First-principles data

crystal; space group; method; result
Y2PdCu3Ge4; P-4m2; DFT-r2SCAN; "Y 4d PDOS per atom integrated over occupied states 2.1; normalized first moment of the occupied Y 4d projected density of states about EF -2.69 eV; Pd 4d PDOS per atom integrated over occupied states 9.3; normalized first moment of the occupied Pd 4d projected density of states about EF -3.70 eV; Cu 3d PDOS per atom integrated over occupied states 9.7; normalized first moment of the occupied Cu 3d projected density of states about EF -3.73 eV"
NiAu2(NH3)2(CN)4; C2/c, monoclinic; r2SCAN+rVV10; "Ni 3d PDOS per atom integrated over occupied states 8.2; occupied Ni 3d band centre relative to the VBM -2.30 eV; Au 5d PDOS per atom integrated over occupied states 9.5; occupied Au 5d band centre relative to the VBM -3.75 eV; C 2p PDOS per atom integrated over occupied states 2.6; occupied C 2p band centre relative to the VBM -4.88 eV"
TaAu3; P4/mmm; DFT-r2SCAN; "Ta 5d PDOS per atom integrated over occupied states 4.1; normalized first moment of the occupied Ta 5d projected density of states about EF -2.71 eV; Au 5d PDOS per atom integrated over occupied states 9.6; normalized first moment of the occupied Au 5d projected density of states about EF -4.85 eV"
K2Ni2Mo3O12; P2_1/c, monoclinic; r2SCAN+U; "K 3p PDOS per atom integrated over occupied states 6.0; occupied K 3p band centre relative to the VBM -11.28 eV; Ni 3d PDOS per atom integrated over occupied states 8.2; occupied Ni 3d band centre relative to the VBM -2.30 eV; Mo 4d PDOS per atom integrated over occupied states 3.4; occupied Mo 4d band centre relative to the VBM -3.97 eV"
Hf3TiBi4; Pmmn, orthorhombic; r2SCAN+rVV10; "Bi 6p PDOS per atom integrated over occupied states 3.4; normalized first moment of the occupied Bi 6p projected density of states about EF -2.40 eV"
MnSbO4; Pbcn, orthorhombic; r2SCAN+U; "Mn 3d PDOS per atom integrated over occupied states 4.9; occupied Mn 3d band centre relative to the VBM -3.71 eV; Sb 5s PDOS per atom integrated over occupied states 0.7; occupied Sb 5s band centre relative to the VBM -9.12 eV; Sb 5p PDOS per atom integrated over occupied states 1.0; occupied Sb 5p band centre relative to the VBM -5.83 eV"
La2GdSbO7; Imma, orthorhombic; DFT-r2SCAN; "O 2p PDOS per atom integrated over occupied states 4.9; occupied O 2p band centre relative to the VBM -1.97 eV"
Ca2Ni3Ge2; C2/m, monoclinic; DFT-r2SCAN; "Ni 3d PDOS per atom integrated over occupied states 9.0; normalized first moment of the occupied Ni 3d projected density of states about EF -1.77 eV; Ge 4s PDOS per atom integrated over occupied states 1.6; normalized first moment of the occupied Ge 4s projected density of states about EF -9.08 eV; Ge 4p PDOS per atom integrated over occupied states 3.5; normalized first moment of the occupied Ge 4p projected density of states about EF -3.23 eV"
C3H7MnNO7; P2_12_12_1, orthorhombic; r2SCAN+U+rVV10; "N 2p PDOS per atom integrated over occupied states 3.6; occupied N 2p band centre relative to the VBM -8.84 eV; H 1s PDOS per atom integrated over occupied states 0.6; occupied H 1s band centre relative to the VBM -7.44 eV; Mn 3d PDOS per atom integrated over occupied states 5.2; occupied Mn 3d band centre relative to the VBM -2.04 eV"
BaCrIO6; P312, trigonal; DFT-r2SCAN; "O 2p PDOS per atom integrated over occupied states 5.0; occupied O 2p band centre relative to the VBM -3.55 eV"
CrMnPtGa; F-43m, cubic; DFT-r2SCAN; "Ga 4s PDOS per atom integrated over occupied states 1.2; normalized first moment of the occupied Ga 4s projected density of states about EF -7.62 eV; Ga 4p PDOS per atom integrated over occupied states 2.7; normalized first moment of the occupied Ga 4p projected density of states about EF -4.04 eV"
CuNiAuO4; Imma, orthorhombic; r2SCAN+U; "Cu 3d PDOS per atom integrated over occupied states 9.6; normalized first moment of the occupied Cu 3d projected density of states about EF -1.85 eV; Ni 3d PDOS per atom integrated over occupied states 8.2; normalized first moment of the occupied Ni 3d projected density of states about EF -3.20 eV; Au 5d PDOS per atom integrated over occupied states 8.4; normalized first moment of the occupied Au 5d projected density of states about EF -6.07 eV"
NaYbNiWO6; P2_1, monoclinic; r2SCAN+U; "W 5d PDOS per atom integrated over occupied states 3.0; occupied W 5d band centre relative to the VBM -4.56 eV; O 2p PDOS per atom integrated over occupied states 5.0; occupied O 2p band centre relative to the VBM -2.64 eV"
ZnGa6Al2; P-6m2; DFT-r2SCAN; "Al 3p PDOS per atom integrated over occupied states 1.9; normalized first moment of the occupied Al 3p projected density of states about EF -4.72 eV"
ScGeTe3; P2_1/m, monoclinic; r2SCAN+rVV10; "Sc 3d PDOS per atom integrated over occupied states 1.7; normalized first moment of the occupied Sc 3d projected density of states about EF -1.93 eV; Ge 4s PDOS per atom integrated over occupied states 1.7; normalized first moment of the occupied Ge 4s projected density of states about EF -7.65 eV; Ge 4p PDOS per atom integrated over occupied states 2.3; Te 5s PDOS per atom integrated over occupied states 1.8"
Mg4Rh3Au; R-3m, rhombohedral; DFT-r2SCAN; "Rh 4d PDOS per atom integrated over occupied states 8.9; normalized first moment of the occupied Rh 4d projected density of states about EF -1.80 eV; Au 5d PDOS per atom integrated over occupied states 9.8; normalized first moment of the occupied Au 5d projected density of states about EF -5.19 eV"